Simulation summary

At the HSE06 level, the (102) surface of CaZnSbF in P4/nmm (ending in ZnF over Sb, from the bulk band edges) shows a VBM depth below vacuum of 3.9 eV.

At the HSE06 level, a (100)-oriented surface of lanthanum diselenide (LaSe2) in P21/c (outermost layer Se, subsurface La, from the bulk band edges) shows a conduction band minimum below the vacuum level of 4.8 eV.

According to HSE06, a N–Al defect pair (NO–AlZn) in IGZO (InGaZnO4) in P2/m (chemically ordered alloy) (remark: Al_Zn–N_O(+5) has rearranged away from the named sites; Al_Zn–N_O(+5) may not be converged; the host may rearrange around Al_Zn–N_O(+5); N_O(+5) may not be converged) has an association energy for Fermi level at the valence band maximum (positive means attraction) of -2.13 eV.

At the r2SCAN level, a (110)-oriented surface of indium monosulfide (InS) in Pnnm (outermost layer S, subsurface S and In) shows a tensile surface stress τ averaged over in-plane directions of -0.3 N/m.

According to r2SCAN, the β-Mn3Al9Si(10-10) surface (outermost layer 2 Al, subsurface 2 Al and Mn) has a m_loc of the uppermost Mn sites of 3.32 Bohr magnetons.

According to HSE06, Se-site F (FSe) in CuGa2AsSe2 in I-4m2 has a charge-state transition level (+1/0) referenced to the VBM of 0.89 eV and a donor ionization energy (+1/0) of 0.00 eV.

According to r2SCAN, the (0001) surface of La5Pb3 in P63/mcm (ending in half a plane of La over La3Pb3) has a m_loc of the uppermost La sites of 0.32 Bohr magnetons.

According to r²SCAN+U, the neutral O vacancy (VO) in iron(III) niobate (FeNbO4) in C2/m (O-rich chemical potentials, position 4i, (x, y, z) = (0.26, 0, 0.65)) has a change in net magnetic moment of 0.0 Bohr magnetons.